{"compound": "Ba2Cr2F2OSe2", "space_group": "I4/mmm", "method": "hybrid DFT (HSE06)", "remark": "not the ground state", "elastic stiffness c11 [GPa]": 144.5, "elastic stiffness c12 [GPa]": 47.01, "elastic stiffness c13 [GPa]": 40.97, "elastic stiffness c33 [GPa]": 76.76, "elastic stiffness c44 [GPa]": -418.6, "maximum spin magnetic moment on a single atom [μ_B]": 3.362}
{"compound": "CMgTi3", "space_group": "Pm-3m", "method": "hybrid DFT (HSE06)", "mean density of states in a window of roughly ±0.2 eV centred on E_F [states/eV per atom]": 0.395}